Simulation summary

When SiClN(CH3)2(ads) on TaSi2(10-12) with Si termination is calculated with RPBE//rev-vdW-DF2 (remark: the same calculation in rev-vdW-DF2 missed its lab check), the formation energy with gas-phase CH4, NH3, SiH4, HCl and H2 molecules as reference is 1.00 eV.

We ran scalar-relativistic Hartree-Fock on a two-atom system of uncharged S and Ca in free space (lowest electronic state found, relative to the separate atoms) (remark: not checked against measurements) and found that its interatomic potential energy U(r) at r = 0.15 Å is 11156.6 eV, its interatomic potential energy U(r) at r = 0.2 Å is 6403.2 eV, its interatomic potential energy U(r) at r = 0.25 Å is 4080.2 eV, its interatomic potential energy U(r) at r = 0.3 Å is 2815.3 eV, its interatomic potential energy U(r) at r = 0.35 Å is 1938.4 eV and its interatomic potential energy U(r) at r = 0.4 Å is 1371.3 eV.

When a near-interface Si_C defect in SiO2/4H-SiC(11-20) (6.8 Å into the 4H-SiC from interface 2, at a site bonded to 4 Si) is calculated with DFT-HSE06 (remark: one site in one model; this method missed its lab check), the isotropic Si-29 hyperfine coupling constant of the atom with the largest spin density, charge state +1 is -3.7 MHz.

We ran r2SCAN+rVV10 on the etch step (*C)3SiH + HCl(g) → (*C)2SiHCl + *CH (HCl breaking the Si-C back bond) on (0001)-oriented 4H-SiC in which every outermost silicon atom carries one hydrogen atom (0.98 nm² cell) (remark: on the hexagonally stacked one of this polytype's two terraces) and found that its bond length d_Si–Cl in the product for the bond formed in the reaction is 2.07 Å and its bond length d_C–H in the product for the bond formed in the reaction is 1.08 Å.

When gaseous ZnH(SiMe3) (name: hydrido(trimethylsilyl)zinc) is calculated with binary-encounter-Bethe (BEB) theory on Hartree-Fock orbitals with an ωB97M-V threshold (remark: not checked against measurements), the total ionisation cross section σ_ion for 10 eV electrons is 0.353 Å², the total ionisation cross section σ_ion for 12 eV electrons is 0.936 Å², the total ionisation cross section σ_ion for 15 eV electrons is 2.54 Å², the total ionisation cross section σ_ion for 20 eV electrons is 6.24 Å², the total ionisation cross section σ_ion for 30 eV electrons is 11.2 Å² and the total ionisation cross section σ_ion for 50 eV electrons is 15.0 Å².

We ran DFT-PBEsol on random substitution of aluminum by cobalt in AlCo (No. 221) (6.1 per 100 lattice sites, or 12% of the Al sites, begun with parallel moments) and found that its mean absolute local magnetic moment is 0.22 μB and its largest absolute magnetic moment on any atom is 1.76 μB.

When tetrakis(ethylmethylamido)hafnium adsorbed on a-Si3N4 surface bearing 4.3 NH2 groups and 4.3 NH groups per nm² (2.33 nm² cell, gas at 10 Pa) is calculated with transition-state theory on HSE06-D3(BJ)//r2SCAN+rVV10 (remark: not checked against measurements; one patch of a glass that a learned potential made; the slab has a lower form), the lg θeq for molecular adsorption at 250 °C, with no reactions considered is -5.2.

We ran HSE06 on r2SCAN geometries on InGaZnO4 (R3m) with Ge on 25% of the Zn sites (3.1×10²¹ cm⁻³) (crystal with Ga and Zn in separate layers, periodic array of neutral dopants, at the undoped r2SCAN lattice, no spin-orbit coupling) (remark: not checked against measurements; the valence band edge is ill-defined) and found that its doping-induced shift of the lowest sublevel of the split valence band edge is -0.976 eV, its spectral weight of the lowest sublevel of the split valence band edge is 32 %, its doping-induced shift of the second-lowest sublevel of the split valence band edge is -0.369 eV and its spectral weight in the next-to-lowest level arising from valence band edge splitting is 27 %.

We ran ωB97X-D3(BJ) on gaseous TeOF4⁻ (doublet, anion of: tetrafluorooxotellurium) and found that its Hirshfeld charge of the tellurium atom is 0.67 e, its Hirshfeld charge of the oxygen atom is -0.48 e, its Hirshfeld net atomic charge on each fluorine is -0.30 e, its Hirshfeld atomic spin population of tellurium is 0.39, its Hirshfeld atomic spin population of oxygen is 0.06 and its per-atom F Hirshfeld spin population is 0.14.

We ran DFT-r2SCAN on Mo on Pd's site in amorphous Pd80Si20 (mean over sites) (remark: not checked against measurements; a learned potential made the glass; the electronic state varies in some hops; only 2 sites gave a value; sites were chosen for an easy hop of the host's atom) and found that its migration energy for exchange with a neighbouring Pd vacancy is 0.28 eV.

When the dissociation step CH2OH(a) → CH2(a) + OH(a) on the Si-terminated (10-11) slab of hexagonal MoSi2 is calculated with rev-vdW-DF2 (remark: this method missed its lab check; the surface itself rearranges), the reaction barrier measured from the adsorbed reactant is 0.74 eV.

When gaseous TeMe(SiH3)⁻ (doublet, in loosely held pieces, anion of: methyl(silyl)tellurium) is calculated with ωB97X-D3(BJ), the r(Te-C) is 3.561 Å and the r(Te-Si) is 2.404 Å.

When wurtzite AlN with Mg on 12.5% of the cation sites and Sn on 12.5% of the cation sites (stress-free, one quasi-random Al36Mg6Sn6N48 cell, single domain) is calculated with DFT-PBEsol (remark: not checked against measurements), the stiffness tensor element c11 is 323 GPa, the stiffness tensor element c12 is 125 GPa, the stiffness tensor element c13 is 101 GPa, the stiffness tensor element c33 is 294 GPa and the stiffness tensor element c44 is 93 GPa.

When an interstitial In atom in hydrogenated amorphous silicon containing 10 at.% hydrogen (charge +1, Fermi level at mid-gap, mean over cells' lowest sites) is calculated with PBEsol on r2SCAN geometries (remark: not checked against measurements; a learned potential made the glass; this method may prefer other sites), the heat of solution relative to bulk In is -0.23 eV and the solution energy relative to a free In atom is -2.95 eV.

When the gas-phase dissociative electron attachment e⁻ + GaMe(CF3) → Ga(CF3) + CH3⁻ is calculated with r2SCAN-D4//ωB97X-D3(BJ) (remark: not checked against measurements), the Eth (thermochemical, 0 K) is 1.50 eV.

We ran DFT-r2SCAN on diffusion of Ir atoms in bulk Ir (remark: this method missed its lab check) and found that its energy of formation of an Ir vacancy is 1.67 eV and its self-interstitial formation energy E_f^SIA of Ir is 9.38 eV.

We ran HSE06 + Boltzmann transport with a constant mean free path on HfIr3 (Pm-3m) (r2SCAN structure) (remark: the same calculation in r2SCAN missed its lab check) and found that its apparent carrier density 1/(e·abs(⟨RH⟩)) at 295 K is 2.71 ×10²² cm⁻³ and its μH/λ at 295 K (mean free path λ in nm) is 2.40 cm²/Vs.

We ran DFT-PBEsol on O-vacancy-assisted migration of O-site N in ferroelectric orthorhombic HfO2 (path: the lowest for long-range travel along one line, charge +1) (remark: a rival form or path lies close; not checked against measurements) and found that its migration volume (positive if pressure raises the barrier) is 1.2 Å³, its dE_m/dε for in-plane biaxial strain, (001) plane (ε > 0 in tension) is -256 meV/% and its dE_m/dε (uniaxial stress ∥ [100], tensile ε > 0) is -67 meV/%.

We ran one-shot HSE06 on r2SCAN+rVV10 orbitals and geometries on a free-standing (001) film of 4 cation layers cut from α-PbO2-type (Pbcn) GeO2 (indexed on a 4.3 × 5.3 × 4.8 Å cell, bare) (remark: not checked against measurements) and found that its energy of the bulk counterpart above bulk rutile (P42/mnm) is 115 meV per cation.

We ran scalar-relativistic r2SCAN on a two-atom system of uncharged Ru and Hg in free space (lowest electronic state found) and found that its HOMO energy at 2.6 Å is -4.49 eV.

We ran r2SCAN on r2SCAN+rVV10 geometries on the reaction Si-O + HF → Si-F + H-O of one molecule with one Si-O bond in OSG (SiCOH) with one methyl group per three Si atoms (modeled as Si30C10O55H30) (lowest found in a search over such bonds) (remark: barely checked against measurements; the glass is a bond-switching model; probably about 0.2 eV too low, to judge by coupled cluster on molecules) and found that its ΔE‡ (relative to the separated gas molecule and glass) is 0.64 eV.

When Ru thermal ALD process RuOF4/NH3/H2 on Ru(0001) (doses: 10 Pa for 2 s then 100 Pa for 10 s then 100 Pa for 10 s, with 5 s purges) is calculated with a mean-field microkinetic model on r2SCAN+rVV10//rev-vdW-DF2 (worse than guessing on published processes) (remark: this model missed its lab check; depends on steps whose barriers are unknown; the window has gaps; near this end, the outcome rests on a by-product's vapour pressure, which is very unsure; near this end, the cycles swing, perhaps falsely, and their mean is taken), the ALD window start temperature (temperature scan 50 to 400 °C) is 175 °C.

We ran transition-state theory on rev-vdW-DF2//r2SCAN+rVV10 (no better than guessing on published processes) on the initial uptake of tetrakis(tert-butoxo)hafnium after the inhibitor butylphosphonic acid (100 Pa; a full layer wherever it stays) on pristine Cu(111) compared to a-HfO2 with a surface OH density of 6.7 per nm² (precursor at 10 Pa) (remark: this method missed its lab check on sticking probabilities; first steps on ideal surfaces, not a film's selectivity; one patch of a glass that a learned potential made; this approach missed its lab check on selectivity; uptake on Cu(111) is rough; uptake on HfO2 is rough) and found that its log10 of the ratio of the uptake rate on Cu(111) to that on HfO2 at 150 °C is -20.7, its log10 of the ratio of the uptake rate on Cu(111) to that on HfO2 at 250 °C is -16.6 and its log10 of the ratio of the uptake rate on Cu(111) to that on HfO2 at 350 °C is -13.7.

We ran ωB97M-V/SMD//B3LYP-D4 on the second transition state in the aqueous cleavage of the Si-F bond of Si(OSiH3)2(OH)-F (a cluster model of fluorinated SiO2) by water (helped by HF) (3 further explicit waters, etchant at 1 mol/L, associative path; at this point: H transfer) and found that its Wiberg bond order (WBO) of the silicon–fluorine bond to the leaving group is 0.48, its IAO net charge q(Si) of the central atom is 1.92 e and its IAO-derived partial atomic charge on the F being displaced is -0.62 e.

When the reaction Ga* + 3 HCl(g) + NH3(g) → Ga vacancy holding 3 H + GaCl3(NH3)(g) at a top Ga atom (originally bonded to 3 O) on Ga2O3(010) (β phase, bare surface) (1.37 nm² cell) is calculated with r2SCAN+rVV10 (remark: not checked against measurements; the surface is metastable, as it has a lower form), the overall reaction energy per removed atom is -5.38 eV.

When an O atom (bonded to 3 In and 1 Ga; 3.87 Å from the defect) at an O vacancy (charge 0; the missing O was bonded to 4 In; nearest metals In at 1.9 Å, In at 2.1 Å, In at 2.2 Å, In at 2.6 Å and In at 3.6 Å) in amorphous In-Ga oxide (In:Ga = 2:1) is calculated with DFT-r2SCAN (remark: not checked against measurements; a learned potential made the glass; it may ionize in a larger cell; with the core hole its sign may differ), the O 1s XPS binding energy shift (initial-state approximation) referenced to the mean of all O sites in the defect-free film is 0.61 eV and the initial-state ΔBE(O 1s) vs. the same atom without the defect is 0.04 eV.

When Sr-doped polar orthorhombic ZrO2 (Pca2₁) with Sr on 3.12% of cation sites and charge-compensating vacancies on 1.56% of O sites ((001) film at +2% biaxial strain, one quasi-random Zr31SrO63 cell, single domain, axis 1 the long one and 3 along the polarization as counted from fluorite) is calculated with r2SCAN+rVV10, the piezoelectric tensor component e33 at fixed internal coordinates is 0.57 C/m², the e33 − e33^(0), with e33^(0) the clamped-ion term is -2.74 C/m² and the elastic constant C33 without internal-strain relaxation is 395 GPa.

We ran r2SCAN+rVV10 on Mo4 cluster adsorbed on clean NiAl(110) (lowest form found, unreacted with the surface) (remark: this method missed its lab check) and found that its energy per atom to break the cluster up completely into isolated adatoms on the surface is 1.47 eV, its energy per atom above the bulk-metal reference is 1.68 eV, its average energy per atom needed to remove all atoms of the cluster from the surface to vacuum as free atoms is 4.30 eV and its fragmentation energy into adsorbed clusters of 2 and 2 atoms is 2.35 eV.

We ran r2SCAN with a full core hole on an O atom (neighbours Ga at 1.89 Å (which has 4 O), Ga at 1.91 Å (4 O), Zn at 2.08 Å (4 O), Zn at 2.14 Å (4 O); 2.8 Å from the defect) at an O vacancy (charge 0; the missing O was bonded to 2 Ga and 1 Zn; nearest metals Ga at 1.3 Å, Zn at 1.9 Å, Ga at 2.5 Å, Ga at 3.1 Å and Zn at 3.4 Å) in InGaZnO4 in the amorphous state (remark: such values missed their lab check; a learned potential made the glass) and found that its O K-edge onset energy relative to that of the same atom in the defect-free cell is 0.03 eV and its defect-induced shift of the same atom's O K-edge absorption centroid is -0.19 eV.

When the band of the symmetric C-H stretch of CH3 bonded to Si (3 modes per cell) at the reacting site after the step O-H* + SiMe3(NMe2) → O-SiMe3* + HNMe2 on hydroxylated bixbyite In2O3(111), with 3.4 bridging OH per nm² (1.8 nm² cell) is calculated with DFT-PBEsol (remark: not checked against measurements; the product may have lower forms), the absolute IR intensity A per cell (E-field perpendicular to the surface) is 1.9 km/mol.

We ran rev-vdW-DF2 on SiClOC(CH3)(CHC(CH3)(O)) adsorbed on Si-terminated MnP-type RhSi(011) (axes b < a < c) and found that its d_min(O–Si), adsorbate O to surface Si is 1.70 Å, its d_min(C–Si), adsorbate C to surface Si is 1.96 Å, its d_min(Si–Rh), adsorbate Si to surface Rh is 2.31 Å, its longest C–C bond in the adsorbed species is 1.52 Å, its longest intra-adsorbate C-O bond length is 1.45 Å and its adsorbate O–Si bond length is 1.65 Å.

We ran scalar-relativistic MP2 on a two-atom system of uncharged Si and Pd in free space (lowest electronic state found, relative to the separate atoms) (remark: not checked against measurements; less sure, as one determinant describes the pair poorly) and found that its interatomic potential energy U(r) at r = 0.8 Å is 261.9 eV.